{"compound": "non-crystalline (Al2O3)0.504(GeO2)0.425(Y2O3)0.071", "method": "r2SCAN+rVV10", "remark": "a learned potential made the glass", "density [g/cm³]": 3.888, "Young's modulus [GPa]": 133, "mean coordination of the cations": 4.84, "mean bond length [Å]": 1.877, "formation energy [eV/atom]": -2.84}
{"compound": "non-crystalline Ge19As20S61 (at.%)", "method": "r2SCAN+D3", "remark": "a learned potential made the glass", "calculated gap without tail states [eV]": 2.30}
{"compound": "non-crystalline (SiO2)0.71(B2O3)0.29", "method": "r2SCAN+rVV10", "remark": "a learned potential made the glass", "density [g/cm³]": 2.093, "Young's modulus [GPa]": 42.3, "mean coordination of the cations": 3.55, "mean bond length [Å]": 1.523, "formation energy [eV/atom]": -2.78}
{"compound": "non-crystalline (SiO2)0.844(La2O3)0.116(Ta2O5)0.04", "method": "r2SCAN meta-GGA", "remark": "a learned potential made the glass", "calculated gap with tail states [eV]": 3.98}
{"compound": "non-crystalline (La2O3)0.61(Nb2O5)0.39", "method": "r2SCAN with HSE06's shift", "remark": "a learned potential made the glass", "calculated Tauc gap [eV]": 4.66, "refractive index at 633 nm": 2.089}
{"compound": "non-crystalline Ga15Ge40Si5S40 (at.%)", "method": "HSE06 hybrid DFT", "remark": "a learned potential made the glass", "calculated gap without tail states [eV]": 1.85}
{"compound": "amorphous Si50Al25Y25 oxynitride with 15% N", "method": "r2SCAN meta-GGA", "remark": "a learned potential made the glass", "static dielectric constant": 8.75}
{"compound": "non-crystalline (ZrO2)0.695(TiO2)0.235(Bi2O3)0.07", "method": "r2SCAN meta-GGA", "remark": "a learned potential made the glass", "static dielectric constant": 27.0}
{"compound": "non-crystalline (Ga2O3)0.28(GeO2)0.4(WO3)0.267(In2O3)0.053", "method": "r2SCAN meta-GGA", "remark": "a learned potential made the glass", "static dielectric constant": 8.53}
{"compound": "amorphous Ge20Se50Te30", "method": "r2SCAN with HSE06's shift", "remark": "a learned potential made the glass", "refractive index at 1550 nm": 3.027}
{"compound": "non-crystalline C38Si24B20N18 (density 3.048 g/cm³)", "method": "r2SCAN with HSE06's shift", "remark": "a learned potential made the glass; this method failed a lab check: refractive index", "refractive index at 633 nm": 2.616}
{"compound": "non-crystalline (SiO2)0.621(La2O3)0.248(Al2O3)0.131", "method": "a learned potential", "density [g/cm³]": 4.016, "number density [atoms/nm³]": 69.12, "mean coordination of the cations": 5.191}